Calculated properties

When Rb4Cs4Te3Se (I4mm) is calculated with r2SCAN meta-GGA, the crystallographic density D_x is 3.448 g cm⁻³, the mean nearest-neighbor separation is 3.646 Å, the lattice parameter a is 8.631 Å, the unit-cell edge length c is 17.26 Å, the avg. distance from Te to its 8 NNs is 3.775 Å and the avg. distance from Se to its 8 NNs is 3.635 Å. When Lu8C3N (R-3m) is calculated with r2SCAN meta-GGA, the crystallographic density D_x is 10.06 g cm⁻³, the mean nearest-neighbor separation is 2.389 Å, the lattice parameter a is 6.928 Å, the unit-cell edge length c is 17.28 Å and the avg. distance from Lu to its 3 NNs is 2.391 Å. We ran DFT (PBEsol) on TlLa2NaSe2S2 (P2/m) and found that its crystallographic density D_x is 5.312 g cm⁻³, its mean nearest-neighbor separation is 2.946 Å, its lattice parameter a is 7.414 Å, its unit cell dimension b is 4.290 Å, its unit-cell edge length c is 7.488 Å and its lattice parameter β (conventional cell) is 107.3 °. We ran DFT (PBEsol) on MgCdHgZnS4 (I-4) and found that its crystallographic density D_x is 4.826 g cm⁻³, its mean nearest-neighbor separation is 2.393 Å, its lattice parameter a is 5.687 Å, its unit-cell edge length c is 11.30 Å, its avg. distance from Mg to its 4 NNs is 2.440 Å and its avg. distance from Cd to its 4 NNs is 2.521 Å. When Ni2SnSeS2 (C2/m) is calculated with DFT (PBEsol), the crystallographic density D_x is 6.158 g cm⁻³, the mean nearest-neighbor separation is 2.319 Å, the lattice parameter a is 12.10 Å, the unit cell dimension b is 6.708 Å, the unit-cell edge length c is 5.040 Å and the lattice parameter β (conventional cell) is 91.63 °. When lead cadmium mercury selenide (PbCd2HgSe4) (I-42m) is calculated with DFT (PBEsol), the crystallographic density D_x is 6.377 g cm⁻³, the mean nearest-neighbor separation is 2.688 Å, the lattice parameter a is 6.273 Å, the unit-cell edge length c is 12.55 Å, the avg. distance from Cd to its 4 NNs is 2.654 Å and the avg. distance from Hg to its 4 NNs is 2.665 Å. We ran r2SCAN meta-GGA on ordered Sn0.6Si0.3Ge0.1 (Imm2) and found that its crystallographic density D_x is 4.988 g cm⁻³, its mean nearest-neighbor separation is 2.605 Å, its lattice parameter a is 4.302 Å, its unit cell dimension b is 4.347 Å, its unit-cell edge length c is 30.94 Å and its avg. distance from Si to its 4 NNs is 2.556 Å. We ran r2SCAN meta-GGA on CrFePd2Pt4 intermetallic (P4/mmm) and found that its crystallographic density D_x is 15.55 g cm⁻³, its mean nearest-neighbor separation is 2.740 Å, its lattice parameter a is 5.497 Å, its unit-cell edge length c is 3.892 Å, its avg. distance from Pt to its 12 NNs is 2.750 Å and its avg. distance from Pd to its 12 NNs is 2.750 Å. When indium copper bismuth antimonide (In2Cu2BiSb) (P-4m2) is calculated with r2SCAN meta-GGA, the crystallographic density D_x is 8.291 g cm⁻³, the mean nearest-neighbor separation is 2.799 Å, the avg. distance from Sb to its 4 NNs is 2.760 Å and the avg. distance from Bi to its 4 NNs is 2.877 Å. We ran r2SCAN meta-GGA on melilite-type MgBa2Ge2O7 and found that its crystallographic density D_x is 4.721 g cm⁻³, its mean nearest-neighbor separation is 1.925 Å, its lattice parameter a is 8.387 Å, its unit-cell edge length c is 5.563 Å and its avg. distance from Mg to its 4 NNs is 1.962 Å. We ran r2SCAN meta-GGA on zirconium indium bismuth antimonide (Zr12In2BiSb) (Fm-3) and found that its crystallographic density D_x is 7.591 g cm⁻³, its mean nearest-neighbor separation is 2.891 Å, its lattice parameter a is 11.31 Å, its avg. distance from Bi to its 12 NNs is 3.235 Å and its avg. distance from Sb to its 12 NNs is 3.104 Å. We ran r2SCAN meta-GGA on HgMg3O2S2 (C2) and found that its crystallographic density D_x is 4.382 g cm⁻³, its mean nearest-neighbor separation is 2.145 Å, its lattice parameter a is 11.28 Å, its unit cell dimension b is 5.215 Å, its unit-cell edge length c is 5.319 Å and its lattice parameter β (conventional cell) is 116.4 °.